Simulation summary

At the r²SCAN with HSE06 band edges level, the V(Ga) defect in ordered Sc0.125Ga0.875N in Cm, No. 8 (site 4b at 0.34 0.25 0.17, in the growth that favours it most) (remark: further charges may be stable) shows a formation energy E_f of the defect with charge -3 for a Fermi level at the top of the valence band of 13.12 eV. According to r²SCAN with HSE06 band edges, the V(Si) defect in Na2MgSi5O12 clinopyroxene (site 2f at 0.5 0.85 0.25, in the growth that favours it most) has a formation energy E_f of the defect with charge +1 for a Fermi level at the top of the valence band of 6.72 eV, a formation energy E_f of the defect with charge 0 for a Fermi level at the top of the valence band of 8.01 eV, a formation energy E_f of the defect with charge -2 for a Fermi level at the top of the valence band of 12.67 eV, a formation energy E_f of the defect with charge -3 for a Fermi level at the top of the valence band of 14.57 eV and a formation energy E_f of the defect with charge -4 for a Fermi level at the top of the valence band of 19.35 eV. According to r²SCAN+rVV10 with HSE06 band edges, the Eu(In) defect in ordered In0.5Al0.5Sb in R3m, No. 160 (in the growth that favours it most) (remark: further charges may be stable) has a formation energy E_f of the defect with charge 0 for a Fermi level at the top of the valence band of 2.15 eV, a formation energy E_f of the defect with charge -1 for a Fermi level at the top of the valence band of 2.43 eV and a formation energy E_f of the defect with charge -2 for a Fermi level at the top of the valence band of 4.12 eV. According to r²SCAN+rVV10 with HSE06 band edges, the C(P) defect in Al1 K3 P2 in P-1, No. 2 (site 2i at 0.28 0.78 0.86, in the growth that favours it most) has a formation energy E_f of the defect with charge +3 for a Fermi level at the top of the valence band of 1.63 eV, a formation energy E_f of the defect with charge +2 for a Fermi level at the top of the valence band of 1.35 eV, a formation energy E_f of the defect with charge 0 for a Fermi level at the top of the valence band of 2.53 eV and a formation energy E_f of the defect with charge -1 for a Fermi level at the top of the valence band of 3.91 eV.